Calculated properties

VMo3Ga2C2 [P3m1], (11-20) surface, 7.5 Å film
functional: SG4
density of electronic states g(E) within roughly 0.2 eV on either side of the Fermi level: 0.730 states/eV per atom

tetragonal Ag3Zr2 [#139]
functional: v2-sregTM
density of electronic states g(E) within roughly 0.2 eV on either side of the Fermi level: 0.467 states/eV per atom

orthorhombic AsNbP2Ta2 [#38], (0 1 0) slab, 10.0 Å thick film
functional: r²SCAN+D3(BJ)-ATM
density of electronic states g(E) within roughly 0.2 eV on either side of the Fermi level: 0.274 states/eV per atom

AuTe4Y5, (001)-oriented slab, approximately 9 Å thick, indexed in the unit cell of the ordered structure
functional: optB88-vdW
density of electronic states g(E) within roughly 0.2 eV on either side of the Fermi level: 0.708 states/eV per atom

tetragonal HfN5Y4 [#87], (1 1 0) slab, 16.0 Å thick film
functional: DFT (PBEsol)
density of electronic states g(E) within roughly 0.2 eV on either side of the Fermi level: 0.183 states/eV per atom

NbTi, (110)-oriented slab, ca. 10 Å thick
functional: rev-vdW-DF2
density of electronic states g(E) within roughly 0.2 eV on either side of the Fermi level: 1.594 states/eV per atom

tetragonal AuZnZr2 [#123], (1 1 0) slab, 8.7 Å thick film
functional: DFT (PBEsol)
density of electronic states g(E) within roughly 0.2 eV on either side of the Fermi level: 1.139 states/eV per atom

orthorhombic Co4NiRu [#38], (1 1 0) slab, 4.3 Å thick film
functional: DFT (r2SCAN)
density of electronic states g(E) within roughly 0.2 eV on either side of the Fermi level: 0.781 states/eV per atom
spin polarization around the Fermi energy: -59.59 %
maximum spin magnetic moment on a single atom: 2.165 Bohr magnetons

Co2Sb3 [R-3c], (10-11) surface, 10.5 Å film
functional: hybrid DFT (HSE06)
density of electronic states g(E) within roughly 0.2 eV on either side of the Fermi level: 0.519 states/eV per atom

tetragonal MoRh4 [#87], (1 1 0) slab, 8.5 Å thick film
functional: HSE12
density of electronic states g(E) within roughly 0.2 eV on either side of the Fermi level: 0.668 states/eV per atom

tetragonal N5Ti4 [#87], (1 0 0) slab, 13.2 Å thick film
functional: DFT (PBEsol)
density of electronic states g(E) within roughly 0.2 eV on either side of the Fermi level: 0.209 states/eV per atom

IrRh4, (110)-oriented slab, ≈8-Å-thick layer, film plane {210} in the underlying cubic frame, outermost Rh exchanged for Cu
functional: DFT (r2SCAN)
density of electronic states g(E) within roughly 0.2 eV on either side of the Fermi level: 1.166 states/eV per atom

Pd3AuBi6Sb2 [R-3], (0001) surface, 7.9 Å film
functional: DFT (r2SCAN)
remark: doubtful: the cells may differ in a second way, such as a distortion that only some of them made, so their differences needn't come from the stated change
density of electronic states g(E) within roughly 0.2 eV on either side of the Fermi level: 0.473 states/eV per atom

monoclinic BiGa2In6 [#12], (1 1 0) slab, 8.5 Å thick film
functional: vdW-DF3-opt1
density of electronic states g(E) within roughly 0.2 eV on either side of the Fermi level: 0.412 states/eV per atom

CaCu4Mg2, (100)-oriented slab, ca. 8 Å thick, in the ordered crystal's own setting, outermost Cu sites occupied by Au
functional: DFT (PBEsol)
remark: doubtful
density of electronic states g(E) within roughly 0.2 eV on either side of the Fermi level: 0.326 states/eV per atom

rhombohedral TiW6 [#148]
functional: MS-PBEl
density of electronic states g(E) within roughly 0.2 eV on either side of the Fermi level: 0.500 states/eV per atom